At the PBEsol level, BaSrAuP [F$\bar{4}$3m] shows an elastic constant C44 of 21.05 GPa, a Poisson's ratio (Hill average) of 0.266, a longitudinal speed of sound in a polycrystal of 3.445 km/s, a transverse speed of sound in a polycrystal of 1.944 km/s and an elastic Debye temperature of 213.8 K. At the PET-OMAD-S (machine-learned potential) level, Mg$_{4}$IrAgSn$_{2}$ [P$\bar{6}$m2] shows an elastic constant C44 of 25.34 GPa, a Poisson's ratio (Hill average) of 0.337, a longitudinal speed of sound in a polycrystal of 4.100 km/s, a transverse speed of sound in a polycrystal of 2.031 km/s and an elastic Debye temperature of 250.4 K. At the PET-OMat-S (machine-learned potential) level, CaAlIn [I4/mmm] shows an elastic constant C44 of 21.30 GPa, a Poisson's ratio (Hill average) of 0.260, a longitudinal speed of sound in a polycrystal of 4.235 km/s, a transverse speed of sound in a polycrystal of 2.412 km/s and an elastic Debye temperature of 270.1 K. At the PET-OMAD-S (machine-learned potential) level, Sr$_{2}$AuAg [P4/mmm] shows an elastic constant C44 of 18.82 GPa, a Poisson's ratio (Hill average) of 0.289, a longitudinal speed of sound in a polycrystal of 2.905 km/s, a transverse speed of sound in a polycrystal of 1.583 km/s and an elastic Debye temperature of 174.3 K. According to HSE06, BaCaAu2P2 [P-3m1] has an elastic constant C44 of 32.98 GPa, a Poisson's ratio (Hill average) of 0.255, a longitudinal speed of sound in a polycrystal of 4.017 km/s, a transverse speed of sound in a polycrystal of 2.303 km/s and an elastic Debye temperature of 267.4 K. According to LDA, BaGaSb [P3m1] has an elastic constant C44 of 36.37 GPa, a Poisson's ratio (Hill average) of 0.268, a longitudinal speed of sound in a polycrystal of 3.497 km/s, a transverse speed of sound in a polycrystal of 1.970 km/s and an elastic Debye temperature of 209.9 K. According to PET-OMat-S (machine-learned potential), BeZnGe$_{2}$As$_{4}$ [I$\bar{4}$2m] has an elastic constant C44 of 56.06 GPa, a Poisson's ratio (Hill average) of 0.223, a longitudinal speed of sound in a polycrystal of 4.925 km/s, a transverse speed of sound in a polycrystal of 2.941 km/s and an elastic Debye temperature of 346.8 K. At the PET-OMat-S (machine-learned potential) level, Ga$_{2}$AlP$_{2}$Sb [I$\bar{4}$m2] shows an elastic constant C44 of 47.34 GPa, a Poisson's ratio (Hill average) of 0.256, a Vickers hardness (empirical estimate) of 5.652 GPa, a longitudinal speed of sound in a polycrystal of 5.277 km/s, a transverse speed of sound in a polycrystal of 3.022 km/s and an elastic Debye temperature of 348.2 K. At the MACE-MPA-0 (machine-learned potential) level, Ta$_{3}$N$_{2}$S [P6$_{3}$/mmc] shows an elastic constant C44 of 130.7 GPa, a Poisson's ratio (Hill average) of 0.378, a longitudinal speed of sound in a polycrystal of 5.589 km/s, a transverse speed of sound in a polycrystal of 2.479 km/s and an elastic Debye temperature of 362.2 K. At the MACE-MPA-0 (machine-learned potential) level, LaAuSi [P6$_{3}$mc] (remark: doubtful) shows an elastic constant C44 of 35.56 GPa, a Poisson's ratio (Hill average) of 0.262, a longitudinal speed of sound in a polycrystal of 3.699 km/s, a transverse speed of sound in a polycrystal of 2.101 km/s and an elastic Debye temperature of 242.6 K. According to PBEsol, Ga3AlAs2Sb2 [P3m1] has an elastic constant C44 of 27.53 GPa, a Poisson's ratio (Hill average) of 0.265, a Vickers hardness (empirical estimate) of 5.004 GPa, a longitudinal speed of sound in a polycrystal of 4.504 km/s, a transverse speed of sound in a polycrystal of 2.547 km/s and an elastic Debye temperature of 286.2 K. At the PET-OMat-S (machine-learned potential) level, K$_{3}$In$_{2}$Cl$_{5}$ [I4/mmm] shows an elastic constant C44 of 5.25 GPa, a Poisson's ratio (Hill average) of 0.289, a longitudinal speed of sound in a polycrystal of 3.155 km/s, a transverse speed of sound in a polycrystal of 1.720 km/s and an elastic Debye temperature of 178.1 K.